Simulation summary

DD-PBE0 on HSE06 geometries predicts that an As substitutional on Hf in baddeleyite-type hafnia (charge 0, spin 1/2, about C1 symmetry, nucleus: O with 1 As at 1.81 Å and 2 Hf at 2.12 to 2.14 Å, 1.81 Å from the atom with the most spin) (remark: this charge is never the stable one) has an a_iso(¹⁷O) of -5.67 MHz, an anisotropic ¹⁷O hyperfine coupling constant b (A∥ = a + 2b) of -9.53 MHz, a ¹⁷O quadrupolar coupling constant CQ of -5.55 MHz and a Voronoi spin population of the atom of 0.052 electrons.
r2SCAN on HSE06 geometries gives C on O's site next to Mg on Si's site in alpha-quartz SiO2 [P3221] (charge -1, spin 1/2, about C1 symmetry, nucleus: O with 2 Si at 1.61 to 1.63 Å, 2.88 Å from the atom with the most spin) (remark: in a test radical the isotropic part was over 25% off the all-electron value) an a_iso(¹⁷O) of -4.55 MHz and an anisotropic ¹⁷O hyperfine coupling constant b (A∥ = a + 2b) of -2.28 MHz.
HSE06 gives a Cu substitutional on Al in α-aluminum oxide [R-3c, #167] (charge -1, spin 1/2, about C1 symmetry, nucleus: O with 3 Al at 1.81 to 1.91 Å and 1 Cu at 1.98 Å, 1.98 Å from the atom with the most spin, mean of 2 alike) an a_iso(¹⁷O) of -11.9 MHz, an anisotropic ¹⁷O hyperfine coupling constant b (A∥ = a + 2b) of -4.68 MHz, a ¹⁷O quadrupolar coupling constant CQ of 2.17 MHz, an EFG asymmetry parameter η of 0.56, a Voronoi spin population of the atom of 0.019 electrons and an atomic s spin population ρs (PAW sphere) of 0.002 electrons.